Simulation summary

At the r2SCAN level, tetragonal Bi2In9Mg (space group P4/mmm, No. 123) shows a Bader partial charge averaged over Mg sites of 1.38 e, a Bader partial charge averaged over In sites of -0.10 e and a Bader partial charge averaged over Bi sites of -0.25 e.

According to r²SCAN+rVV10, monoclinic AlGdCl6 (space group C2, No. 5) has an electron effective mass mn* (density of states) of 38 m_e, an effective conduction band density of states (300 K) of 5.8e+21 per cm³, a spacing of the two lowest conduction bands in the spin channel of the CBM of 0.03 eV, a separation between the spin-up and spin-down conduction band minima of 0.73 eV, a hole effective mass of 3.2 m_e and a hole effective mass parallel to the layers of 7.8 m_e.

According to r2SCAN, rhombohedral V4GeC2 (space group R-3m, No. 166) has a shortest V–C bond length of 2.02 Å and a shortest V–Ge bond length of 2.69 Å.

At the r²SCAN+rVV10 level, SrBi (space group C2/m) shows a g(EF) of 0.21 per eV per atom.